When Mo-on-Mo(321) thermal ALD (precursor: Mo(N(CH₃)₂)4, reactant: O₃) (doses: 10 Pa for 2 s then 100 Pa for 10 s, with 5 s purges) is calculated with a mean-field microkinetic model on optB88-vdW//rev-vdW-DF2 (worse than guessing on published processes) (remark: this model missed its lab check; every site acts as a step edge in the model; the model has no sink for the precursor's carbon, so any that stays limits growth; no sign that the precursor is stable; saturation is unsure, as dense layers rebuild the surface), the atomic layer deposition window, upper temperature (scanned 50–400 °C) is 400 °C.
We ran a mean-field microkinetic model on optB88-vdW//rev-vdW-DF2 (worse than guessing on published processes) on Ir(CH₂CHCH₂)₃ + NH₃ + H₂ thermal ALD of Ir on an Ir(111) substrate, reactants dosed in the order listed (doses: 10 Pa for 2 s then 100 Pa for 10 s then 100 Pa for 10 s, with 5 s purges) (remark: this model missed its lab check; the precursor already loosens a ligand as it lands; the model has no sink for the precursor's carbon, so any that stays limits growth; no sign that the precursor is stable) and found that its atomic layer deposition window, upper temperature (scanned 50–400 °C) is 350 °C.
We ran a mean-field microkinetic model on optB88-vdW//rev-vdW-DF2 (worse than guessing on published processes) on rhodium thermal ALD on a Rh(111) substrate with [Rh(Cp)(cod)] as precursor and O₂ and H₂ as first and second co-reactants (doses: 10 Pa for 2 s then 100 Pa for 10 s then 100 Pa for 10 s, with 5 s purges, cod: 1,5-cyclooctadiene) (remark: this model missed its lab check; the model has no sink for the precursor's carbon, so any that stays limits growth; no sign that the precursor is stable) and found that its atomic layer deposition window, upper temperature (scanned 50–400 °C) is 400 °C.
When thermal ALD of Ru on Ru(0001) using RuH₂(PF₃)₄ and O₂ (doses: 10 Pa for 2 s then 100 Pa for 10 s, with 5 s purges) is calculated with a mean-field microkinetic model on optB88-vdW//rev-vdW-DF2 (worse than guessing on published processes) (remark: this model missed its lab check; near this end, may be a numerical spike; near this end, growth that counts as self-limited may still rise with the dose; near this end, a gap in growth may be false, as a full layer can jam in the model), the atomic layer deposition window, upper temperature (scanned 50–400 °C) is 225 °C.